Q: What does MACE-MPA-0 (machine-learned potential) give for InTi3 in I4/mmm, No. 139?
A: The average volume per atom is 18.1 Å3/atom.

Task: estimate the hybrid DFT (HSE06) result for AuLiBa2O4 in P4/mmm, No. 123.
Answer: transverse wave speed cT in a polycrystalline solid 2.157 km s⁻¹ and Debye temperature ΘD from the average sound velocity 286.3 K

Task: estimate the DFT (r2SCAN) result for ZnMg2C3N6 in C2/m, No. 12 (at 8 GPa).
Answer: lattice constant a 5.445 Å, unit-cell edge length b 9.492 Å, lattice parameter c 4.802 Å, ρ 3.256 g/cm^3, nearest-neighbor distance averaged over all atoms 1.443 Å and minimum distance from N to its nearest neighbors 1.217 Å

Q: What does DFT (r2SCAN) give for PdSnPt2Se8 in P-1, No. 2 (remark: doubtful: it includes the strain energy of another functional's geometry)?
A: The formation energy is -0.41 eV per atom.

Task: estimate the EAM (force field) result for TiCu3 in Fm-3m, No. 225.
Answer: softest optical mode frequency at q = 0 (negative if unstable) 172.5 1/cm

Task: estimate the BEEF-vdW result for tau-MnAl in P4/mmm.
Answer: net spin moment 1.18 μ_B/atom

Q: What does hybrid DFT (HSE06) give for AlInMgSe4 in I-4, No. 82 (+0.5% biaxial strain in the (110) plane)?
A: The calculated Eg is 2.81 eV.

Task: estimate the PET-OMAD-S (machine-learned potential) result for Bi2Ca2Ba in P-3m1, No. 164.
Answer: average volume per atom 39.3 Å3/atom